Calculated properties

compound & space group & case & theory & result \\
\hline
Zr4AlC3 & P63/mmc & interstitial O & revTPSS & interstitial oxygen binding energy 4.30 eV; V(host + one O atom) − V(host) 6.7 Å^3; change in total magnetic moment of the cell on adding one O atom 0.00 μ_B \\
CsLaCdS3 & Cmcm & - & r2SCAN+rVV10 & shear modulus of elasticity 16 GPa; modulus of elasticity 40 GPa \\